ZrV4W (F-43m), neutral V-on-Zr antisite, 24-atom cell by PBEsol -> D(E) averaged from about 0.4 eV below to about 0.4 eV above E_F 1.184 states/eV per atom
Rh₇Yb₄Sb₆ (Im3̄m), substitutional Pb on the Sb site, 1 in 24 by BEEF-vdW -> D(E) averaged from about 0.4 eV below to about 0.4 eV above E_F 0.417 states/eV per atom
TiScMgS₄ (Imma) by PBEsol -> D(E) averaged from about 0.4 eV below to about 0.4 eV above E_F 0.481 states/eV per atom, DOS spin polarization near E_F 43.10 %, largest on-site spin moment 0.550 μB
InCoRhHf (I4̄m2), substitutional Fe on the Rh site, 1 in 8 by r2SCAN -> D(E) averaged from about 0.4 eV below to about 0.4 eV above E_F 0.351 states/eV per atom
Zr₅Te₆ (P3̄m1), substitutional I on the Te site (site 1 of 3), 1 in 18 by r2SCAN+SOC -> D(E) averaged from about 0.4 eV below to about 0.4 eV above E_F 0.576 states/eV per atom
Ni₅Co₃ (Cmmm), substitutional Pt on the Ni site (site 3 of 3), 1 in 20 by r2SCAN -> D(E) averaged from about 0.4 eV below to about 0.4 eV above E_F 0.904 states/eV per atom, DOS spin polarization near E_F -69.81 %, total magnetization of the cell 36.98 μB, largest on-site spin moment 2.029 μB
Ta2CN (P-3m1), neutral C vacancy, 32-atom cell by r2SCAN -> D(E) averaged from about 0.4 eV below to about 0.4 eV above E_F 0.398 states/eV per atom
Pt₄Rh₅Ir (P4/mmm), substitutional Au on the Rh site (site 1 of 3), 20% Au by HSE06 -> D(E) averaged from about 0.4 eV below to about 0.4 eV above E_F 0.855 states/eV per atom